Relaxed structures from a DFT study of Zr on C's site at the intrinsic stacking fault on (111) in C (Fd-3m)

They can include metastable forms, forms that only their symmetry keeps from distorting, and reference structures, such as a clean host or a free molecule. Many lattices were held, and may come from another functional. Learned potentials proposed many of the starting structures, and made any amorphous part.

A periodic cell with the fault and a point defect at one site (263 C and 1 Zr atoms), relaxed in r2SCAN:
264
Lattice="7.5537 -4.3611 0 0 8.7223 0 0 0 22.6721" pbc="T T T"
C 3.778 -2.182 1.51
C 6.296 -2.181 1.51
C 0.002 -0.001 1.51
C 2.519 -0.001 1.51
C 5.037 -0.001 1.51
C 1.261 2.179 1.51
C 3.779 2.18 1.51
C 6.297 2.18 1.51
C 0.002 4.36 1.51
C 2.52 4.36 1.51
C 5.038 4.361 1.51
C 1.261 6.54 1.51
C 5.037 -2.908 2.022
C 1.261 -0.728 2.022
C 3.778 -0.727 2.021
C 6.296 -0.727 2.022
C 0.002 1.453 2.022
C 2.52 1.453 2.022
C 5.038 1.453 2.022
C 1.261 3.633 2.021
C 3.779 3.634 2.022
C 6.297 3.634 2.021
C 0.002 5.813 2.022
C 2.52 5.813 2.022
C 5.036 -2.908 3.559
C 1.261 -0.728 3.56
C 3.778 -0.727 3.557
C 6.295 -0.727 3.56
C 0.001 1.453 3.56
C 2.52 1.453 3.56
C 5.039 1.453 3.56
C 1.261 3.633 3.557
C 3.78 3.634 3.559
C 6.297 3.634 3.557
C 0.002 5.813 3.56
C 2.52 5.813 3.56
C 6.295 -3.635 4.071
C 2.52 -1.456 4.071
C 5.034 -1.453 4.07
C 1.261 0.726 4.072
C 3.78 0.726 4.071
C 6.296 0.726 4.074
C 0.001 2.908 4.071
C 2.521 2.907 4.071
C 5.041 2.908 4.07
C 1.261 5.084 4.07
C 3.779 5.087 4.074
C 0.001 7.266 4.071
C 6.294 -3.634 5.607
C 5.033 -1.452 5.606
C 1.261 0.726 5.61
C 3.782 0.727 5.607
C 6.297 0.726 5.614
C -0.001 2.909 5.607
C 2.522 2.908 5.607
C 5.042 2.909 5.606
C 1.261 5.082 5.606
C 3.779 5.087 5.614
C 0.002 7.265 5.607
C 2.52 7.265 5.607
C 3.777 -2.181 6.126
C 6.287 -2.176 6.112
C 2.523 -0.003 6.118
C 5.037 0 6.126
C 1.261 2.184 6.118
C 3.789 2.185 6.112
C 6.298 2.18 6.125
C 0.001 4.359 6.126
C 2.52 4.359 6.125
C 5.039 4.361 6.125
C 7.552 4.358 6.118
C 1.261 6.53 6.112
C 6.281 -2.172 7.641
C 3.794 2.189 7.641
C 1.261 6.523 7.641
C 2.527 -0.005 7.651
C 5.037 0.001 7.669
C 1.261 2.188 7.65
C 6.299 2.18 7.669
C 0.001 4.359 7.669
C 2.521 4.359 7.669
C 5.039 4.363 7.669
C 7.549 4.356 7.65
C 3.777 6.541 7.669
C 7.525 -2.89 8.135
C 2.551 1.471 8.135
C 1.261 7.958 8.135
C 5.035 -2.905 8.179
C 3.778 -0.727 8.184
C 6.292 -0.726 8.179
C 5.041 1.456 8.179
C 1.261 3.633 8.184
C 3.784 3.635 8.179
C 6.298 3.634 8.184
C 0.003 5.81 8.179
C 2.519 5.809 8.179
C 5.035 -2.904 9.726
C 7.536 -2.896 9.654
C 3.778 -0.727 9.737
C 6.292 -0.727 9.726
C 2.541 1.465 9.654
C 5.041 1.457 9.726
C 1.261 3.632 9.737
C 3.784 3.634 9.726
C 6.298 3.634 9.737
C 0.004 5.809 9.726
C 2.518 5.809 9.726
C 1.261 7.971 9.654
C 1.261 0.726 9.88
C 6.292 -3.627 10.246
C 7.547 -1.454 10.246
C 3.784 0.734 10.246
C 6.297 0.726 10.246
C 2.529 2.907 10.246
C 3.779 5.087 10.247
C 0.006 7.26 10.246
C 2.516 7.26 10.246
C 5.032 -1.451 10.253
C 5.044 2.91 10.252
C 1.261 5.081 10.253
C 5.022 -1.445 11.826
C 7.499 -1.41 11.841
Zr 1.26 0.726 11.81
C 6.297 0.726 11.819
C 3.847 0.753 11.841
C 7.546 2.835 11.841
C 5.054 2.916 11.825
C 2.578 2.951 11.841
C 1.261 5.068 11.825
C 3.779 5.087 11.819
C 6.23 5.115 11.841
C 2.53 7.196 11.841
C 6.264 -0.682 12.345
C 7.534 1.402 12.345
C 5.094 1.459 12.345
C 3.812 3.679 12.345
C 2.543 5.763 12.345
C 4.983 5.82 12.345
C 3.776 -0.726 12.359
C 1.261 3.63 12.36
C 6.3 3.636 12.36
C 7.237 -2.724 12.493
C 2.839 1.636 12.492
C 1.261 7.627 12.492
C 3.776 -0.726 13.929
C 6.285 -0.711 13.924
C 7.548 1.435 13.924
C 5.058 1.455 13.924
C 1.261 3.63 13.929
C 3.791 3.65 13.924
C 6.3 3.635 13.929
C 2.528 5.796 13.924
C 5.018 5.816 13.924
C 7.485 -2.867 13.95
C 2.59 1.493 13.95
C 1.261 7.914 13.95
C 5.033 -1.452 14.441
C 1.261 0.726 14.408
C 6.297 0.726 14.449
C 5.043 2.91 14.441
C 1.261 5.082 14.441
C 3.779 5.087 14.449
C 7.543 -1.435 14.464
C 3.802 0.728 14.464
C 2.533 2.926 14.464
C 7.546 2.886 14.464
C 6.274 5.089 14.464
C 2.53 7.247 14.464
C 5.037 -1.454 15.984
C 7.553 -1.445 15.991
C 1.261 0.726 15.964
C 3.789 0.724 15.991
C 6.297 0.726 15.989
C 2.523 2.916 15.991
C 5.038 2.907 15.984
C 7.549 2.899 15.991
C 1.261 5.087 15.984
C 3.779 5.087 15.989
C 6.287 5.085 15.991
C 2.527 7.26 15.991
C 3.782 -2.184 16.503
C 6.294 -2.18 16.499
C 2.522 -0.002 16.49
C 5.041 -0.002 16.503
C 1.261 2.182 16.49
C 3.781 2.181 16.499
C 6.294 2.178 16.503
C 0.002 4.364 16.503
C 2.52 4.364 16.503
C 5.035 4.359 16.503
C 1.261 6.538 16.499
C 0 8.72 16.49
C 3.781 -2.182 18.038
C 6.296 -2.181 18.036
C 0.003 0 18.031
C 2.519 0 18.031
C 5.039 -0.002 18.038
C 1.261 2.179 18.031
C 3.779 2.18 18.036
C 6.295 2.179 18.038
C 0.002 4.362 18.038
C 2.52 4.362 18.038
C 5.036 4.359 18.038
C 1.261 6.54 18.036
C 5.038 -2.909 18.55
C 1.261 -0.727 18.545
C 3.779 -0.728 18.547
C 6.297 -0.728 18.55
C 0.002 1.453 18.544
C 2.52 1.453 18.545
C 5.038 1.452 18.55
C 1.261 3.634 18.547
C 3.778 3.633 18.55
C 6.297 3.633 18.547
C 0.002 5.815 18.55
C 2.52 5.815 18.55
C 5.038 -2.908 20.086
C 1.261 -0.727 20.083
C 3.778 -0.727 20.084
C 6.297 -0.728 20.086
C 0.002 1.453 20.083
C 2.519 1.453 20.083
C 5.037 1.453 20.085
C 1.261 3.633 20.084
C 3.778 3.633 20.085
C 6.297 3.634 20.084
C 0.002 5.814 20.086
C 2.52 5.814 20.086
C 6.297 -3.635 20.596
C 2.52 -1.454 20.596
C 5.038 -1.454 20.597
C 1.261 0.726 20.595
C 3.778 0.726 20.596
C 6.297 0.726 20.597
C 0.002 2.906 20.596
C 2.52 2.906 20.596
C 5.038 2.907 20.596
C 1.261 5.087 20.597
C 3.779 5.087 20.597
C 0.002 7.268 20.596
C 6.297 -3.635 22.133
C 2.519 -1.454 22.133
C 5.037 -1.454 22.133
C 1.261 0.726 22.132
C 3.778 0.726 22.133
C 6.296 0.726 22.133
C 0.002 2.906 22.133
C 2.52 2.906 22.133
C 5.038 2.907 22.133
C 1.261 5.087 22.133
C 3.779 5.087 22.133
C 0.002 7.268 22.133
C 3.778 -2.181 22.645
C 6.296 -2.181 22.645
C 0.002 -0.001 22.645
C 2.519 -0.001 22.645
C 5.037 -0.001 22.645
C 1.261 2.179 22.645
C 3.779 2.18 22.645
C 6.297 2.18 22.645
C 0.002 4.36 22.645
C 2.52 4.36 22.645
C 5.038 4.361 22.645
C 1.261 6.541 22.645

A periodic cell with the fault and a point defect at one site (263 C and 1 Zr atoms), relaxed in r2SCAN:
264
Lattice="7.5537 -4.3611 0 0 8.7223 0 0 0 22.6721" pbc="T T T"
C 3.777 -2.182 1.511
C 6.296 -2.182 1.512
C 0.001 -0.001 1.511
C 2.518 -0.001 1.511
C 5.036 -0.001 1.511
C 1.26 2.179 1.511
C 3.777 2.179 1.512
C 6.296 2.179 1.511
C 0.001 4.36 1.511
C 2.518 4.36 1.511
C 5.037 4.36 1.511
C 1.259 6.541 1.512
C 1.26 -0.727 2.026
C 3.776 -0.727 2.023
C 6.296 -0.728 2.024
C 0.001 1.452 2.025
C 2.518 1.452 2.025
C 5.036 1.452 2.024
C 1.259 3.632 2.023
C 3.777 3.633 2.024
C 6.297 3.634 2.023
C 0.001 5.814 2.024
C 2.519 5.814 2.025
C 5.036 5.814 2.024
C 5.036 -2.908 3.564
C 1.259 -0.727 3.567
C 3.775 -0.727 3.561
C 6.295 -0.728 3.564
C 0.001 1.452 3.566
C 2.518 1.452 3.566
C 5.037 1.453 3.564
C 1.26 3.631 3.561
C 3.778 3.634 3.564
C 6.297 3.634 3.561
C 0.001 5.813 3.564
C 2.518 5.813 3.564
C 6.296 -3.635 4.077
C 2.518 -1.454 4.077
C 5.031 -1.452 4.072
C 1.26 0.726 4.084
C 3.776 0.726 4.077
C 6.295 0.726 4.077
C 0.001 2.906 4.077
C 2.518 2.906 4.077
C 5.041 2.909 4.072
C 1.26 5.081 4.072
C 3.777 5.087 4.077
C 0.001 7.269 4.077
C 6.293 -3.632 5.618
C 7.551 -1.455 5.618
C 5.027 -1.449 5.606
C 1.26 0.726 5.632
C 3.779 0.729 5.618
C 6.295 0.726 5.616
C 2.522 2.907 5.618
C 5.046 2.912 5.606
C 1.26 5.076 5.606
C 3.777 5.087 5.616
C 0.002 7.264 5.618
C 2.517 7.264 5.618
C 6.277 -2.171 6.114
C 0.001 -0.001 6.142
C 2.518 -0.001 6.142
C 5.034 0.002 6.129
C 7.553 -0.005 6.129
C 1.26 2.179 6.142
C 3.796 2.19 6.114
C 6.3 2.18 6.129
C 2.52 4.356 6.129
C 5.039 4.363 6.129
C 1.26 6.52 6.114
C 3.773 6.541 6.129
C 6.254 -2.158 7.638
C 3.819 2.203 7.638
C 1.26 6.493 7.638
C 2.538 -0.012 7.692
C 5.036 0.008 7.671
C 7.547 -0.006 7.672
C 1.259 2.202 7.692
C 6.303 2.175 7.672
C 7.535 4.349 7.692
C 2.526 4.355 7.671
C 5.037 4.369 7.671
C 3.77 6.536 7.672
C 7.469 -2.859 8.171
C 3.784 -0.731 8.197
C 6.278 -0.712 8.186
C 7.549 1.43 8.186
C 2.604 1.502 8.17
C 5.059 1.459 8.186
C 1.26 3.64 8.197
C 3.795 3.649 8.186
C 6.289 3.63 8.197
C 2.524 5.791 8.186
C 5.014 5.82 8.186
C 1.26 7.896 8.171
C 7.187 -2.697 9.669
C 3.772 -0.725 9.737
C 6.253 -0.676 9.744
C 7.53 1.389 9.744
C 5.103 1.463 9.744
C 2.885 1.665 9.669
C 1.26 3.627 9.737
C 6.301 3.636 9.737
C 3.82 3.686 9.744
C 2.543 5.75 9.744
C 4.97 5.825 9.744
C 1.26 7.571 9.669
Zr 1.26 0.726 9.857
C 5.014 -1.442 10.263
C 7.481 -1.391 10.26
C 6.295 0.726 10.26
C 3.869 0.757 10.26
C 7.536 2.811 10.26
C 5.059 2.919 10.263
C 2.592 2.97 10.26
C 1.26 5.061 10.263
C 3.778 5.087 10.26
C 6.204 5.118 10.26
C 2.537 7.172 10.26
C 6.283 -3.626 11.834
C 5.03 -1.451 11.831
C 7.54 -1.449 11.833
C 3.79 0.735 11.834
C 6.295 0.726 11.833
C 2.533 2.912 11.833
C 5.043 2.91 11.831
C 1.26 5.08 11.831
C 3.778 5.087 11.833
C 0.003 7.252 11.834
C 2.516 7.252 11.834
C 1.26 0.726 11.957
C 3.776 -0.727 12.347
C 1.26 3.632 12.347
C 6.297 3.634 12.347
C 7.55 -2.906 12.368
C 6.29 -0.725 12.358
C 2.522 1.455 12.368
C 5.042 1.455 12.358
C 3.783 3.636 12.358
C 0.001 5.807 12.358
C 2.519 5.807 12.358
C 5.031 5.817 12.358
C 1.26 7.99 12.368
C 5.033 -2.906 13.921
C 7.541 -2.901 13.933
C 3.774 -0.726 13.917
C 6.291 -0.726 13.921
C 2.531 1.46 13.934
C 5.04 1.455 13.921
C 1.26 3.63 13.917
C 3.781 3.635 13.921
C 6.298 3.635 13.917
C 0.001 5.809 13.921
C 2.518 5.809 13.921
C 1.259 7.98 13.934
C 5.033 -1.453 14.437
C 7.551 -1.453 14.441
C 1.259 0.726 14.442
C 3.781 0.728 14.441
C 6.295 0.726 14.439
C 2.522 2.909 14.441
C 5.039 2.908 14.437
C 1.26 5.083 14.437
C 3.777 5.087 14.439
C 6.292 5.089 14.441
C 0 7.264 14.441
C 2.519 7.264 14.441
C 2.521 -1.456 15.978
C 5.035 -1.454 15.977
C 1.259 0.726 15.977
C 3.78 0.725 15.978
C 6.295 0.726 15.978
C 0 2.909 15.978
C 2.519 2.909 15.978
C 5.037 2.907 15.977
C 7.552 2.905 15.978
C 1.26 5.086 15.976
C 3.777 5.087 15.978
C 6.293 5.086 15.978
C 3.778 -2.182 16.491
C 6.295 -2.181 16.49
C 2.519 -0.001 16.49
C 5.037 -0.001 16.491
C 1.26 2.181 16.49
C 3.778 2.18 16.49
C 6.295 2.179 16.491
C 0.001 4.361 16.491
C 2.519 4.361 16.491
C 5.036 4.36 16.491
C 1.26 6.54 16.49
C 0 8.721 16.49
C 3.778 -2.182 18.03
C 6.295 -2.181 18.029
C 2.519 -0.001 18.029
C 5.037 -0.001 18.03
C 1.26 2.18 18.029
C 3.778 2.18 18.029
C 6.295 2.179 18.03
C 0.001 4.361 18.03
C 2.518 4.361 18.03
C 5.036 4.36 18.03
C 1.26 6.54 18.029
C 0 8.721 18.029
C 5.037 -2.909 18.542
C 1.26 -0.728 18.541
C 3.778 -0.728 18.542
C 6.296 -0.728 18.542
C 0.001 1.453 18.541
C 2.519 1.453 18.541
C 5.036 1.452 18.542
C 1.26 3.633 18.542
C 3.777 3.633 18.542
C 6.295 3.633 18.542
C 0.001 5.814 18.542
C 2.519 5.814 18.542
C 3.778 -0.728 20.081
C 6.296 -0.728 20.081
C 0.001 1.452 20.08
C 2.519 1.452 20.08
C 5.036 1.452 20.081
C 1.26 3.633 20.081
C 3.777 3.633 20.081
C 6.295 3.633 20.081
C 0.001 5.814 20.081
C 2.519 5.814 20.081
C 5.037 5.813 20.081
C 1.26 7.994 20.08
C 6.296 -3.636 20.593
C 2.519 -1.455 20.593
C 5.037 -1.455 20.594
C 1.26 0.725 20.593
C 3.778 0.726 20.593
C 6.295 0.725 20.593
C 0.001 2.906 20.593
C 2.519 2.906 20.593
C 5.036 2.906 20.594
C 1.26 5.087 20.594
C 3.778 5.087 20.593
C 0.001 7.267 20.593
C 2.519 -1.455 22.132
C 5.037 -1.455 22.132
C 1.26 0.726 22.131
C 3.777 0.726 22.132
C 6.295 0.725 22.132
C 0.001 2.906 22.132
C 2.519 2.906 22.132
C 5.036 2.906 22.132
C 1.26 5.087 22.132
C 3.778 5.087 22.132
C 6.296 5.087 22.132
C 0.001 7.267 22.132
C 6.296 -2.182 22.645
C 0.001 -0.001 22.644
C 2.518 -0.001 22.644
C 5.037 -0.001 22.645
C 1.26 2.179 22.644
C 3.777 2.179 22.645
C 6.295 2.179 22.645
C 0.001 4.36 22.645
C 2.519 4.36 22.645
C 5.036 4.36 22.645
C 1.26 6.541 22.645
C 3.777 6.54 22.645

A periodic cell with the fault and a point defect at one site (263 C and 1 Zr atoms), relaxed in r2SCAN:
264
Lattice="7.5537 -4.3611 0 0 8.7223 0 0 0 22.6721" pbc="T T T"
C 3.778 -2.181 1.505
C 6.297 -2.181 1.506
C 0.002 0 1.505
C 2.519 0 1.505
C 5.037 0 1.505
C 1.261 2.179 1.505
C 3.778 2.18 1.506
C 6.297 2.18 1.505
C 0.002 4.36 1.505
C 2.52 4.36 1.505
C 5.038 4.361 1.505
C 1.261 6.541 1.506
C 5.037 -2.908 2.017
C 1.261 -0.727 2.018
C 3.777 -0.727 2.015
C 6.296 -0.727 2.017
C 0.002 1.453 2.018
C 2.519 1.453 2.018
C 5.038 1.453 2.017
C 1.261 3.632 2.015
C 3.779 3.634 2.017
C 6.298 3.634 2.015
C 0.001 5.814 2.017
C 2.52 5.814 2.017
C 3.776 -0.726 3.549
C 1.261 3.632 3.55
C 6.298 3.635 3.549
C 5.036 -2.907 3.553
C 1.261 -0.727 3.555
C 6.295 -0.727 3.553
C 0.002 1.453 3.555
C 2.519 1.453 3.555
C 5.039 1.454 3.553
C 3.78 3.634 3.553
C 0.002 5.813 3.553
C 2.52 5.813 3.553
C 6.297 -3.635 4.065
C 2.52 -1.454 4.065
C 5.032 -1.451 4.06
C 1.261 0.727 4.07
C 3.779 0.727 4.065
C 6.297 0.727 4.066
C 0.002 2.907 4.065
C 2.52 2.907 4.065
C 5.043 2.91 4.06
C 1.261 5.081 4.06
C 3.779 5.088 4.066
C 0.002 7.268 4.065
C 6.294 -3.632 5.601
C 7.552 -1.453 5.601
C 5.028 -1.449 5.592
C 1.261 0.727 5.612
C 3.781 0.729 5.601
C 6.296 0.727 5.605
C 2.523 2.908 5.601
C 5.047 2.913 5.592
C 1.261 5.077 5.592
C 3.779 5.088 5.605
C 0.003 7.265 5.601
C 2.519 7.265 5.601
C 3.775 -2.18 6.115
C 6.278 -2.17 6.095
C 2.521 -0.001 6.121
C 5.035 0.003 6.115
C 1.261 2.182 6.121
C 3.797 2.191 6.095
C 6.3 2.181 6.115
C 0.001 4.357 6.116
C 2.521 4.357 6.115
C 5.04 4.364 6.115
C 1.261 6.521 6.095
C 0 8.721 6.121
C 6.267 -2.164 7.614
C 3.808 2.197 7.613
C 1.261 6.508 7.614
C 2.528 -0.005 7.662
C 5.037 0.006 7.658
C 7.551 -0.004 7.658
C 1.261 2.191 7.662
C 6.302 2.178 7.658
C 2.524 4.357 7.658
C 5.038 4.367 7.658
C 7.547 4.356 7.662
C 3.773 6.539 7.658
C 7.502 -2.876 8.137
C 2.573 1.485 8.137
C 1.261 7.933 8.137
C 3.78 -0.728 8.178
C 6.285 -0.717 8.169
C 5.052 1.459 8.169
C 1.261 3.636 8.178
C 3.79 3.644 8.169
C 6.295 3.633 8.178
C -0.001 5.8 8.169
C 2.522 5.8 8.169
C 5.023 5.82 8.169
C 7.257 -2.735 9.598
C 2.818 1.626 9.597
C 1.26 7.651 9.598
C 3.777 -0.726 9.723
C 6.264 -0.688 9.729
C 7.537 1.406 9.73
C 5.087 1.462 9.729
C 1.261 3.632 9.723
C 6.298 3.635 9.723
C 3.81 3.673 9.729
C 2.537 5.768 9.729
C 4.987 5.823 9.729
C 7.499 -1.412 10.234
C 6.296 0.727 10.247
C 3.843 0.755 10.234
C 7.547 2.837 10.234
C 2.576 2.949 10.234
C 3.778 5.088 10.247
C 6.232 5.116 10.234
C 2.527 7.199 10.234
C 5.022 -1.445 10.251
Zr 1.261 0.727 10.305
C 5.053 2.916 10.251
C 1.261 5.07 10.251
C 6.292 -3.628 11.834
C 5.034 -1.452 11.824
C 7.548 -1.454 11.834
C 3.782 0.733 11.834
C 6.296 0.726 11.824
C 2.527 2.907 11.834
C 5.041 2.909 11.824
C 1.26 5.083 11.825
C 3.778 5.088 11.824
C 0.005 7.261 11.834
C 2.516 7.262 11.834
C 1.26 0.726 12.199
C 3.778 -0.727 12.346
C 1.26 3.634 12.346
C 6.296 3.634 12.346
C 5.034 -2.906 12.353
C 7.537 -2.897 12.433
C 6.293 -0.725 12.353
C 2.537 1.464 12.432
C 5.041 1.455 12.353
C 3.782 3.636 12.353
C 0.001 5.81 12.353
C 2.52 5.81 12.353
C 1.26 7.974 12.433
C 5.032 -2.906 13.923
C 3.774 -0.725 13.923
C 6.291 -0.724 13.923
C 5.042 1.456 13.923
C 1.26 3.629 13.923
C 3.783 3.637 13.923
C 6.3 3.636 13.923
C 0.001 5.808 13.923
C 2.52 5.809 13.923
C 7.526 -2.891 13.981
C 2.548 1.47 13.981
C 1.26 7.961 13.982
C 5.033 -1.452 14.439
C 6.296 0.726 14.44
C 5.041 2.909 14.439
C 1.26 5.083 14.439
C 3.778 5.087 14.44
C 7.548 -1.445 14.459
C 1.26 0.726 14.484
C 3.79 0.728 14.459
C 2.526 2.916 14.459
C 7.551 2.896 14.459
C 6.285 5.089 14.459
C 2.524 7.257 14.459
C 5.036 -1.454 15.982
C 1.26 0.726 16.002
C 3.786 0.723 15.991
C 6.296 0.726 15.982
C 0 2.914 15.991
C 2.521 2.914 15.991
C 5.038 2.907 15.982
C 7.549 2.902 15.991
C 1.26 5.087 15.982
C 3.778 5.087 15.982
C 6.289 5.085 15.991
C 2.525 7.263 15.991
C 3.781 -2.183 16.499
C 6.294 -2.18 16.498
C 2.523 -0.003 16.503
C 5.04 -0.002 16.499
C 1.26 2.184 16.503
C 3.78 2.181 16.498
C 6.294 2.178 16.499
C 0.001 4.363 16.499
C 2.52 4.363 16.499
C 5.034 4.359 16.499
C 7.551 4.358 16.503
C 1.26 6.539 16.498
C 3.78 -2.183 18.036
C 6.295 -2.181 18.035
C 2.521 -0.002 18.037
C 5.039 -0.002 18.035
C 1.26 2.182 18.037
C 3.779 2.18 18.035
C 6.294 2.178 18.035
C 0.001 4.362 18.036
C 2.519 4.362 18.036
C 5.035 4.359 18.035
C 1.26 6.54 18.035
C -0.001 8.72 18.037
C 5.038 -2.909 18.547
C 1.26 -0.729 18.546
C 3.78 -0.729 18.548
C 6.297 -0.728 18.547
C 0.001 1.453 18.546
C 2.52 1.453 18.546
C 5.037 1.452 18.547
C 1.261 3.635 18.548
C 3.778 3.633 18.547
C 6.295 3.632 18.548
C 0.001 5.814 18.547
C 2.52 5.814 18.547
C 5.038 -2.909 20.083
C 1.261 -0.728 20.082
C 3.779 -0.728 20.083
C 6.297 -0.728 20.083
C 0.001 1.453 20.082
C 2.52 1.453 20.082
C 5.037 1.452 20.083
C 1.261 3.634 20.083
C 3.778 3.633 20.083
C 6.296 3.633 20.083
C 0.002 5.814 20.083
C 2.52 5.814 20.083
C 6.296 -3.636 20.594
C 2.52 -1.455 20.594
C 5.038 -1.455 20.594
C 1.261 0.726 20.593
C 3.779 0.726 20.594
C 6.296 0.726 20.594
C 0.002 2.906 20.594
C 2.52 2.906 20.594
C 5.037 2.906 20.594
C 1.261 5.087 20.595
C 3.779 5.087 20.594
C 0.002 7.267 20.594
C 6.297 -3.635 22.13
C 2.52 -1.455 22.13
C 5.038 -1.455 22.13
C 1.261 0.726 22.129
C 3.778 0.726 22.13
C 6.297 0.726 22.13
C 0.002 2.906 22.13
C 2.52 2.906 22.13
C 5.037 2.906 22.13
C 1.261 5.087 22.13
C 3.779 5.087 22.13
C 0.002 7.268 22.13
C 3.779 -2.181 22.641
C 6.297 -2.181 22.642
C 0.002 -0.001 22.641
C 2.519 -0.001 22.641
C 5.038 -0.001 22.641
C 1.261 2.179 22.641
C 3.779 2.18 22.642
C 6.297 2.18 22.641
C 0.002 4.36 22.641
C 2.52 4.36 22.641
C 5.038 4.36 22.641
C 1.261 6.541 22.642
